Calculated properties

Within r2SCAN ΔSCF, an Al atom (bonded to 1 O at 1.92 Å, 1 C at 2.05 Å and 4 Ti at 2.76 to 3.00 Å; bonded to the added C; in the electrode's outer plane) at interstitial C (0.5 Å outside the electrode's outer plane) in a stack of monoclinic HfO2(001) film with Ti3AlC(001) top and bottom electrodes (remark: atoms' shifts narrowly missed their lab check; one small model of the interface; the stack's own moments are left out; the frozen core made Al's shifts 12% off in test molecules) is found to have a core-level Al 2p binding-energy shift (relative to the mean line inside the electrode without the defect) of 1.01 eV. Within r2SCAN on HSE06 geometries, Si on the N site adjacent to Ti at the Si position (Si_{N}–Ti_{Si}) in beta-silicon nitride (S = 1/2 center of charge 0 and roughly Cs symmetry, on the N site coordinated by 3 Si at 1.73 Å on average) is found to have a net spin on all the N atoms of 0.09 electrons, a net spin on all the Si atoms of 0.07 electrons and a net spin on all the Ti atoms of 0.85 electrons. An O atom (bonded to 4 Zn; 3.19 Å from the defect) at interstitial H (charge -1; as H on metal; nearest metals Zn at 1.5 Å, Zn at 2.0 Å, Zn at 2.7 Å, Zn at 2.8 Å and Zn at 3.0 Å) in amorphous Ga-Zn-O with Ga:Zn = 1:5 was studied in HSE06 on r2SCAN geometries (remark: such values missed their lab check; a learned potential made the glass; usually not the lowest form at this charge), where its quadrupole coupling C_Q of ¹⁷O equals 2.62 MHz. Within HSE06-D3(BJ)//r2SCAN+rVV10, the etch step (*O)3SiF + HF(g) → (*O)2SiF2 + *OH (HF breaking the Si-O back bond, with a neighbouring group of the surface as the proton's relay) on α-cristobalite SiO2(101) with 4.9 NH2 per nm² (1.63 nm² surface cell) (remark: r2SCAN+rVV10 missed its lab check on barriers; the surface is metastable, as it has a lower form) is found to have an activation barrier (from the adsorbed state) of 1.25 eV, a transition-state energy (relative to the separated reactants) of 0.62 eV and a reverse barrier of 0.87 eV. A Si atom (bonded to 4 Si at 2.34 to 2.35 Å; 2.6 Å from the defect's centre; 8.7 Å into the Si from the interface) at interstitial H (charge -1; 8.4 Å into the Si from the interface) in a stack of SiO2 on Si(110) was studied in HSE06 ΔSCF (remark: atoms' shifts narrowly missed their lab check; one small model of the interface; the frozen core made Si's shifts 12% too large in test molecules), where its core-level Si 2p binding-energy shift (relative to the mean line inside the Si without the defect) equals -0.55 eV. An ordered monolayer of the thiol C11H24S (R-SH → RS* + ½ H2, R = undecyl) on Ta(110) (clean surface) (grafting density 5.21 molecules/nm², 2 per simulation cell) was studied in optB88-vdW on rev-vdW-DF2 geometries (remark: not checked against measurements), where its reaction energy per molecule (from the uncoated surface and the gas, negative if favourable) equals -3.73 eV. Within r2SCAN+rVV10//rev-vdW-DF2, Cu(hfac)(cod) adsorbed on Al-terminated θ-CuAl2(001) precovered with 13.7 H per nm² (1.83 nm² cell, cod: 1,5-cyclooctadiene, hfac: hexafluoroacetylacetonate) (remark: the same calculation in rev-vdW-DF2 missed its lab check on clean surfaces; the surface itself rearranges; the layer rearranges into a higher form than its reference, and a lower one may exist; an adsorbed state may be short-lived; it may split as it lands; may include a further rebuilding of the surface) is found to have an adsorption energy (negative if bound) of -3.49 eV. Within r2SCAN+rVV10, the etch step (*Ge)GeF3 + H2O(g) → *GeH + GeF3(OH)(g) (H2O breaking the last Ge-Ge back bond; once the site has reacted with 2 F2) on (110)-oriented germanium in which every top surface atom carries one F atom (1.36 nm² surface cell) (remark: the saddle covers only a later part of the step) is found to have a zero-point correction to the activation barrier (from the adsorbed state) of 0.00 eV and a zero-point correction to the transition-state energy (relative to the separated reactants) of 0.13 eV. Within r2SCAN+rVV10, the band of the antisymmetric La-O stretch of OH bonded to three La (mixed with the bend of OH bonded to three La; 4 modes per cell) on hydroxylated hexagonal La2O3(0001) at a coverage of 10.0 OH per nm² (cell area 1.2 nm²) (remark: one of several forms of this termination) is found to have a mean length of the stretching bonds of 2.487 Å and a Cartesian force constant between the bond's two atoms (along the bond) of 2.6 eV/Å². Pd on Mg's site in MgZn7Se8 (F-43m) (an ordered alloy) was studied in r²SCAN (remark: this charge state isn't settled), where its distance from the Pd atom to its nearest neighbour, Se (charge +1) equals 2.50 Å and its displacement of the Pd atom from the lattice site (charge +1) equals 0.04 Å. tetragonal TaAl3 (tantalum trialuminide) (No. 139) (D022 lattice held at a constant hydrostatic pressure of 8 GPa and strained in tension along [001], other stresses relaxed, stress and strain counted from the state at pressure) was studied in r²SCAN (remark: past the first instability in r2SCAN), where its strain enthalpy (at 32.5% tensile strain) equals 896.3 meV/atom. Within HSE06 on r2SCAN geometries, an O atom (bonded to 3 Zn; to 4 Zn without the defect; 2.73 Å from the defect) at interstitial H (charge -1; as H on metal; nearest metals Zn at 1.7 Å, In at 2.0 Å, Zn at 2.7 Å, In at 2.8 Å and Zn at 2.9 Å) in amorphous In-Zn oxide (In:Zn = 1:2) (remark: such values missed their lab check; a learned potential made the glass; usually not the lowest form at this charge; includes a lasting rearrangement of the glass) is found to have a quadrupole coupling C_Q of ¹⁷O of 5.11 MHz. a near-interface Si dangling bond with three N back-bonds at Si3N4 on both polar faces of Al0.25Ga0.75N (1.0 Å into the amorphous Si3N4 from interface 2, the N face, (000-1), of Al0.25Ga0.75N against Si3N4, total charge 0, reaction: Si-H + HCl → Si-Cl + H2) was studied in HISS (remark: one path at one site in one model; not checked against measurements), where its forward barrier equals 0.76 eV, its reverse barrier equals 0.86 eV and its reaction energy (final less initial state) equals -0.10 eV. Co(CH2CHCH2)(CO)3* → Co(CH2CHCH)(CO)3* + H* on the Si-terminated CoSi2(111) surface with 5.4 CH3/nm² preadsorbed (surface cell area 1.49 nm²) was studied in harmonic transition-state theory on optB88-vdW//rev-vdW-DF2 (remark: the same calculation in rev-vdW-DF2 missed its lab check on clean surfaces' barriers; the surface itself rearranges; may be too fast, as any rise to the separated fragments isn't counted), where its log10 of the forward rate constant in s⁻¹ (200 °C) equals -1.0, its log10 of the forward rate constant in s⁻¹ (300 °C) equals 1.5 and its log10 of the forward rate constant in s⁻¹ (400 °C) equals 3.2. Within CCSD(T) with measured sublimation enthalpies, the balanced reaction W(CH3)6(g) + 3 CH3CH2OH(g) ⟶ W(s) + 6 CH4(g) + 3 CH3CHO(g) is found to have a reaction enthalpy at 298 K of -5.17 eV. The reaction Si-H* + BEt3 → Si-BEt2* + C2H6 (ligand exchange on a hydrogen-ended surface) on dimerized silicon (100)-(2×1) with one Si–H bond per dimer atom (1.18 nm² supercell) was studied in HSE06-D3(BJ)//r2SCAN+rVV10 with a CCSD(T) cluster correction (remark: not checked against measurements), where its adsorption energy before reaction (negative if bound) equals -0.55 eV, its reaction energy (from the separated reactants to the separated products) equals -0.33 eV, its reaction energy (from the separated reactants to the adsorbed products, before desorption) equals -0.54 eV and its desorption energy of the gaseous product equals 0.21 eV.